Calculated properties

| Crystal | Symmetry | System | Functional | Remark | Result |
|---|---|---|---|---|---|
| WSi$_{2}$ | I4/mmm | unsupported (001) film with a thickness of 0.78 nm, made, 6 atomic layers thick, terminated on each side by Si 1.29 Å above the next W plane before relaxation, current in the [110] direction at 300 K | r2SCAN meta-GGA | not checked against measurements | ballistic conductance per unit width for a Fermi level shift of -0.2 eV 7.34 G₀/nm; ballistic conductance per unit width for a Fermi level shift of -0.1 eV 5.29 G₀/nm; ballistic conductance per unit width for a Fermi level shift of +0.1 eV 5.15 G₀/nm; ballistic conductance per unit width for a Fermi level shift of +0.2 eV 6.40 G₀/nm |
| sinoite (Si$_{2}$N$_{2}$O) | - | B$_\text{Si}$–V$_\text{N}$ center, charge 0, C1 symmetry, local vibrational mode: the highest of 2, mainly a stretch of O-B | r2SCAN meta-GGA | its lab check passed, but had no case like this; may lie within the host's longitudinal optical band | harmonic vibrational frequency 1241 1/cm; harmonic vibrational frequency with the defect's ¹¹B replaced by ¹⁰B 1273 1/cm; harmonic vibrational frequency with ¹⁸O substituted for ¹⁶O at an O site 1.38 Å from the defect B atom 1226 1/cm |
| SiH$_{3}$Br on Si-terminated TiSi(210) (b < c < a setting) | - | - | detailed balance with unit sticking on RPBE//rev-vdW-DF2 | the same calculation in rev-vdW-DF2 missed its lab check on binding energies | base-10 logarithm of the desorption rate constant in s⁻¹ at 200 °C 10.5; base-10 logarithm of the desorption rate constant in s⁻¹ at 300 °C 11.6; base-10 logarithm of the desorption rate constant in s⁻¹ at 400 °C 12.3 |
| bare RuAl(110) | - | surface Ru atom (bonded to 6 Al and 4 Ru, and to Al of the adsorbate; level with the adsorbate-free surface's top heavy atom) beside reacted AlMeCl2 (split into CH3AlCl (on Ru) and Cl (on Al and Ru)), coverage 1.00 per nm² | PBEsol ΔSCF on r²SCAN+rVV10 geometries | its lab check passed, but had no case like this; other products may be lower | Ru 3d5/2 binding energy shift relative to the substrate peak 0.00 eV |
| free-standing Hf$_{0.5}$Zr$_{0.5}$O$_{2}$ slab (parent phase: tetragonal P42/nmc, orientation: (100), cation layers: 8) | - | cations ordered in alternating Hf and Zr planes, 1 H$_{2}$O added to each face of the 37 Å² surface cell, Miller indices for a 3.6 × 3.6 × 5.2 Å cell | one-shot HSE06 on r²SCAN+rVV10 orbitals and geometries | not checked against measurements; it may have no barrier to the lower form; sensitive to the arrangement of H; only metastable; the k-mesh can miss a band edge | E$_{vac}$ − E$_{CBM}$(bulk) at the surface with the higher vacuum level 2.57 eV; χ (bulk CBM, lower-E$_{vac}$ side) 1.53 eV |
| gas-phase reaction Hf(CH3O)3Cp + SiH(OSiH3)3 → Hf(Si(OSiH3)3)(CH3O)2Cp + CH3OH | - | second reactant: a molecular model of a hydride; surface modeled: silica | ωB97X-D3(BJ) | - | S(TS) − S(separated reactants) at 298 K and 1 bar on the singlet spin surface -224.8 J/(mol K); zero-point energy correction to the activation enthalpy from separated reactants (singlet pathway) 0.8 kJ/mol |
| α-cristobalite SiO2(101) with 4.9 single silanols per nm² | - | O atom (in C6H20HfN3O3Zr; bonded to Zr and Hf) of the adsorbed product of the step Zr-O-H* + Hf(NMe2)4 → Zr-O-Hf(NMe2)3* + HNMe2 (earlier: ZrCl4 binds at O-H and loses Cl as HCl, then H2O replaces the grafted group's Cl with OH, releasing HCl (three times)), coverage 0.61 per nm² | r²SCAN ΔSCF on r²SCAN+rVV10 geometries | not checked against measurements; the product may have lower forms | O 1s CLS relative to O coordinated to 2 H in an isolated H$_{2}$O molecule -4.33 eV; initial-state part of BE(O 1s) − BE(1s of O bonded to 2 H in H$_{2}$O gas) -0.56 eV; final-state contribution to the O 1s core-level shift relative to O bonded to 2 H in gas-phase H$_{2}$O -3.77 eV |
| HCl on the hydroxylated (111) surface of cubic bixbyite Y$_{2}$O$_{3}$, 3.1 bridging OH nm⁻² | - | molecular adsorption, coverage 0.52 nm⁻² | r²SCAN+rVV10 | at best metastable, as a reacted form is lower in r2SCAN+rVV10 | net charge of the adsorbed species by Bader partitioning -0.02 e; vacuum level shift upon adsorption -0.15 eV |